DFT results

crystal & symmetry & case & theory & result \\
\hline
Bi₂SbTe(011̄5) & R3̄m & - & r2SCAN+rVV10 & surface energy σ 0.34 J/m^2 \\
PtAg₅(0001) & P6̄2m & - & DFT (r2SCAN) & H₂S adsorption energy ΔE_ads in the molecular state from r2SCAN -0.55 eV \\
LaNi₂Al₃(110) & Cmcm & non-spin-polarized & DFT (r2SCAN) & surface energy σ 1.53 J/m^2 \\
Ag₈Pd(BC₄N₄)₇(CN)₄ & P1 & - & DFT (r2SCAN) & density ρ 2.19 g/cm³; formation energy with respect to competing phases 602 meV/atom; cohesive energy 5.49 eV atom⁻¹ \\
BaSn(AsO₄)₂ & C2/m & - & DFT (r2SCAN) & volume per atom 15.2 Å³/atom \\
ordered MgTe₀.₇₅Se₀.₂₅ & Pmm2 & - & the study of doping limits (r2SCAN+rVV10, against HSE06's band edges) & n-type Fermi-level limit below E_C -0.40 eV; p-type doping limit relative to the valence band maximum 0.24 eV; doping limit (lesser of n-type and p-type) -0.40 eV \\
Sr23Ca8CrO32 & P4/mmm & - & r2SCAN0 & calculated bandgap energy 3.84 eV \\
Ni₂Pd & I4/mmm & - & DFT (r2SCAN) & compression modulus 201 GPa \\